the aqueous cleavage of the Si-Ge bond of SiF3-Ge(GeH3)3 (a cluster model of SiGe) by OH⁻, 3 further explicit waters, etchant at 1 mol/L, associative path
functional: ωB97M-V/C-PCM//B3LYP-D4
remark: this method missed its lab check; rough, as its top isn't a saddle; ωB97M-V's barriers for Ge and SiGe are far above those from measured etch rates
Gibbs free energy barrier at 25 °C (largest rise from the reactants or any preceding minimum): 45.7 kJ mol⁻¹
log10 of the pseudo-first-order Eyring rate constant per bond in s⁻¹ at 25 °C and 1 mol/L etchant: 4.8

water attack on a SiF3-CH2Si(OH)3 cluster representing SiC or SiCO with Si–C bond rupture in aqueous medium, associative route in pure H₂O, 3 explicit waters in addition to the reactants
functional: ωB97M-V/C-PCM//B3LYP-D4
remark: this method missed its lab check
Gibbs free energy barrier at 25 °C (largest rise from the reactants or any preceding minimum): 164.4 kJ mol⁻¹
log10 k (Eyring, per bond, k in s⁻¹, 25 °C, pure water): -16.0

aqueous oxidation of the Si-Si bond of Si(OH)-Si at a corner of a ten-atom cage cut from silicon and capped with H, as on a (111) face (a cluster model of silicon) by peracetic acid with HF, extra explicit H2O: 3, etchant: 1 M and preassociated, oxidation: multistep
functional: r2SCAN-D4/SMD//B3LYP-D4
remark: this method missed its lab check
Gibbs free energy barrier at 25 °C (largest rise from the reactants or any preceding minimum): 67.3 kJ mol⁻¹
lg(k/s⁻¹) per bond from Eyring theory at 25 °C and c(preassociated etchant) = 1 mol/L: 1.0

Hf-O bond cleavage in the Hf(OH)3-OTi(OH)3 cluster model of doped or mixed HfO2 by HF in aqueous solution, 1 M etchant, 3 extra explicit solvent waters, competing path to the lowest found, bond from metal to incoming group forms first
functional: LC-ωPBE-D3(BJ)/SMD//B3LYP-D4
remark: this method missed its lab check; the metal has fewer neighbors than in many solids, so may react far more easily than its film; the metal may hold too few waters; ωB97M-V's barriers on metals are below measured ones; forms with a further bridge, which can be much lower, were left out
Gibbs free energy barrier at 25 °C (largest rise from the reactants or any preceding minimum): 73.6 kJ mol⁻¹

the aqueous cleavage of the Si-N bond of Si(NH2)2-NH in the ring Si(NH2)2NH(SiH2NH)3 (a cluster model of silicon nitride) by OH⁻, 3 further explicit waters, etchant at 1 mol/L, associative path
functional: PBE0-D3(BJ)/SMD//B3LYP-D4
remark: this method missed its lab check; ωB97M-V's Si-N barriers are far below those from measured etch rates
Gibbs free energy barrier at 25 °C (largest rise from the reactants or any preceding minimum): 69.0 kJ mol⁻¹
log10 of the pseudo-first-order Eyring rate constant per bond in s⁻¹ at 25 °C and 1 mol/L etchant: 0.7

the aqueous cleavage of the Ti-N bond of Ti(OOH)(OH)2-NHTi(OH)3 (a cluster model of titanium nitride in peroxide) by HCl, 3 further explicit waters, etchant at 1 mol/L, its parts already together, a path on which the metal first binds the new group
functional: PBE0-D3(BJ)/SMD//B3LYP-D4
remark: this method missed its lab check; rough, as its top isn't a saddle; the metal has fewer neighbors than in many solids, so may react far more easily than its film; the metal may hold too few waters; ωB97M-V's barriers on metals are below measured ones; forms with a further bridge, which can be much lower, were left out
Gibbs free energy barrier at 25 °C (largest rise from the reactants or any preceding minimum): 61.8 kJ mol⁻¹
lg(k/s⁻¹) per bond from Eyring theory at 25 °C and c(preassociated etchant) = 1 mol/L: 2.0

the aqueous cleavage of the Si-H bond of Si-H at a corner of a ten-atom cage cut from silicon and capped with H, as on a (111) face (a cluster model of silicon) by water (helped by H3PO4), 3 further explicit waters, etchant at 1 mol/L, an alternative to the lowest path found, direct path with no adduct
functional: ωB97M-V/C-PCM//B3LYP-D4
remark: this method missed its lab check
Gibbs free energy barrier at 25 °C (largest rise from the reactants or any preceding minimum): 168.9 kJ mol⁻¹

the aqueous cleavage of the Al-O bond of Al(OH)2(H2O)-OAl(OH)2(H2O) (a cluster model of Al2O3) by HBr, 3 further explicit waters, etchant at 1 mol/L, its parts already together, an alternative to the lowest path found, a path on which the metal first binds the new group
functional: r2SCAN-D4/SMD//B3LYP-D4
remark: this method missed its lab check; the vibrations don't confirm a saddle; the metal has fewer neighbors than in many solids, so may react far more easily than its film; the metal may hold too few waters; ωB97M-V's barriers on metals are below measured ones; forms with a further bridge, which can be much lower, were left out
Gibbs free energy barrier at 25 °C (largest rise from the reactants or any preceding minimum): 61.8 kJ mol⁻¹

B-O bond cleavage in the borosilicate glass cluster model BF2-OSi(OH)3 by two HF molecules in aqueous solution, associative mechanism, not the lowest pathway located, 3 additional explicit waters, preformed etchant complex at 1 mol/L
functional: r2SCAN-D4/SMD//B3LYP-D4
remark: this method missed its lab check; rough, as a constrained structure stands in for a saddle
Gibbs free energy barrier at 25 °C (largest rise from the reactants or any preceding minimum): 85.5 kJ mol⁻¹

Si(OH)3-OSi(CH3)3 cluster (model of a silylated oxide or low-k film) undergoing Si-O bond scission by water in aqueous solution, neat H₂O, 3 added explicit H₂O, associative route other than the lowest-lying one located
functional: ωB97M-V/C-PCM//B3LYP-D4
remark: this method missed its lab check
Gibbs free energy barrier at 25 °C (largest rise from the reactants or any preceding minimum): 114.6 kJ mol⁻¹

the aqueous cleavage of the Si-N bond of Si(NHSiH3)2(NH2)-NH2 (a cluster model of silicon nitride) by HF2⁻ with NH4⁺, 3 further explicit waters, etchant at 1 mol/L, its parts already together, associative path
functional: ωB97M-V/SMD//B3LYP-D4
remark: this method missed its lab check; ωB97M-V's Si-N barriers are far below those from measured etch rates
largest free energy barrier at 25 °C measured from the reactants or any preceding on- or off-pathway minimum: 25.0 kJ mol⁻¹
lg(k/s⁻¹) per bond from Eyring theory at 25 °C and c(preassociated etchant) = 1 mol/L: 8.4

wet chemical oxidation of the Ge-Si bond in SiGe (cluster model GeH2(SiH3)-SiH3) by HO2⁻ in water, 4 more waters included explicitly, 1 mol dm⁻³ etchant, oxidation proceeds stepwise
functional: r2SCAN-D4/SMD//B3LYP-D4
remark: this method missed its lab check; ωB97M-V's barriers for Ge and SiGe are far above those from measured etch rates
Gibbs free energy barrier at 25 °C (largest rise from the reactants or any preceding minimum): 45.2 kJ mol⁻¹
log10 of the pseudo-first-order Eyring rate constant per bond in s⁻¹ at 25 °C and 1 mol/L etchant: 4.9

the aqueous cleavage of the Si-N bond of Si(NHSiH3)(OH)2-NHSiH3 (a cluster model of silicon nitride) by H2PO4⁻, 3 further explicit waters, etchant at 1 mol/L, an alternative to the lowest path found, associative path
functional: ωB97M-V/C-PCM//B3LYP-D4
remark: this method missed its lab check; ωB97M-V's Si-N barriers are far below those from measured etch rates
Gibbs free energy barrier at 25 °C (largest rise from the reactants or any preceding minimum): 59.5 kJ mol⁻¹

OH⁻ attack on the Si-Si bond of SiF3-SiH2CH3 in aqueous solution (carbon-doped silicon cluster model), 3 additional explicit H₂O, etchant at 1 mol L⁻¹, associative reaction path
functional: LC-ωPBE-D3(BJ)/SMD//B3LYP-D4
remark: this method missed its lab check
Gibbs free energy barrier at 25 °C (largest rise from the reactants or any preceding minimum): 115.5 kJ mol⁻¹
log10 of the pseudo-first-order Eyring rate constant per bond in s⁻¹ at 25 °C and 1 mol/L etchant: -7.4

wet-etch step in which HF and H3O⁺ in water jointly break the Ti-O bond of the TiO2 cluster model Ti(OH)F2-OTi(OH)3, 3 additional H2O treated explicitly, pre-associated etchant at 1 mol dm⁻³, initial addition of the new group to the metal as an alternative to the lowest route found
functional: ωB97M-V/C-PCM//B3LYP-D4
remark: this method missed its lab check; the metal has fewer neighbors than in many solids, so may react far more easily than its film; the metal may hold too few waters; ωB97M-V's barriers on metals are below measured ones; forms with a further bridge, which can be much lower, were left out
Gibbs free energy barrier at 25 °C (largest rise from the reactants or any preceding minimum): 76.8 kJ mol⁻¹

reaction of H3PO4 with GaCl2(H2O)–OGa(OH)2(H2O) (model compound for Ga2O3) that cleaves the Ga–O linkage in aqueous solution, 3 extra explicit H2O, [etchant] = 1 M, incoming ligand coordinates to the metal first
functional: PBE0-D3(BJ)/SMD//B3LYP-D4
remark: this method missed its lab check; a structure keeps a stray imaginary mode; the metal has fewer neighbors than in many solids, so may react far more easily than its film; the metal may hold too few waters; ωB97M-V's barriers on metals are below measured ones; forms with a further bridge, which can be much lower, were left out
Gibbs free energy barrier at 25 °C (largest rise from the reactants or any preceding minimum): 38.2 kJ mol⁻¹
log10 of the pseudo-first-order Eyring rate constant per bond in s⁻¹ at 25 °C and 1 mol/L etchant: 6.1